Compound & Space group & Case & Theory & Result \\
\hline
zinc blende SiGe & - & +4.5% [001]/[110] shear strain & DFT (r2SCAN) & strain energy 10.42 meV atom⁻¹; tangential stress 3.473 GPa \\
SnSiO4 & Cmmm, no. 65 & uniaxially strained by +1% along [001] & DFT-PBEsol & strain energy 1.131 meV atom⁻¹; tension-positive uniaxial stress 3.615 GPa \\